Computed values

Within PET-MAD-S 1.6 (machine-learned potential), tetragonal MgSc2Sn2 (space group P4/mbm, tetragonal) is found to have an E_form of -0.55 eV per atom. Within PET-OMat-S (machine-learned potential), Sr2Ca2Pt2Pd (space group R3m) is found to have an E_form of -0.70 eV per atom. Within r2SCAN, monoclinic Rh6CrReAs8 (space group Cm, monoclinic) (remark: doubtful: it includes the strain energy of another functional's geometry) is found to have an E_form of -0.42 eV per atom. Within MS-B86bl, monoclinic Zr3CoBi (space group P21/m, monoclinic) (remark: doubtful: it includes the strain energy of another functional's geometry) is found to have an E_form of -0.39 eV per atom.